| crystal | system | functional | remark | thermochemical threshold E_th(0 K) [eV] |
|---|---|---|---|---|
| gas-phase ion-pair formation e⁻ + GeF4(NMe3) → GeF4⁻ + NMe3⁺ + e⁻ | - | PBE0-D3(BJ)//ωB97X-D3(BJ) | not checked against measurements | 6.99 |
| dissociative electron ionisation of isolated Mg(NH2) (products: Mg, NH2⁺, 2 e⁻) | - | r²SCAN-D4//ωB97X-D3(BJ) | not checked against measurements | 13.13 |
| gas-phase ion-pair formation e⁻ + Ti(tBu)Cl3 → TiCl3⁻ + tBu⁺ + e⁻ | - | r²SCAN-D4//ωB97X-D3(BJ) | not checked against measurements | 6.92 |
| gas-phase ion-pair formation e⁻ + n-C3F7OCF=CF2 → CF2CFOCF2CF2⁺ (rearranged) + CF3⁻ + e⁻ | parent molecule: perfluoro(propyl vinyl ether) | PBE0-D3(BJ)//ωB97X-D3(BJ) | not checked against measurements | 10.26 |
| the gas-phase dissociative electron attachment e⁻ + SnCl3(OSiH3) → SnCl2(OSiH3)⁻ + Cl | - | ωB97M-V//ωB97X-D3(BJ) | not checked against measurements | -0.48 |
| the gas-phase ion-pair formation e⁻ + VS2 → VS⁺ + S⁻ + e⁻ | - | r²SCAN-D4//ωB97X-D3(BJ) | not checked against measurements | 9.96 |
| the gas-phase dissociative ionization e⁻ + n-C3F7OCF=CF2 → n-C3F7 + CF2CFO⁺ + 2 e⁻ | parent molecule: perfluoro(propyl vinyl ether) | ωB97M-V//ωB97X-D3(BJ) | - | 11.69 |
| gas-phase dissociative electron capture by [InBr3]2 to give InBr3 and the InBr3⁻ anion | - | r²SCAN-D4//ωB97X-D3(BJ) | not checked against measurements | -1.37 |